Q: What does HSE give for B_Hf in monoclinic HfO2 (space group P2_1/c, #14) (charge 0, spin 1/2, about C1 symmetry, nucleus: Hf with 7 O at 2.03 to 2.25 Å, 4.22 Å from the atom with the most spin) (remark: the isotropic part lacks core polarization)?
A: The principal ¹⁷⁷Hf hyperfine value (smallest in size) is 25.9 MHz, the principal ¹⁷⁷Hf hyperfine value (middle in size) is 26.1 MHz and the principal ¹⁷⁷Hf hyperfine value (largest in size) is 40.8 MHz.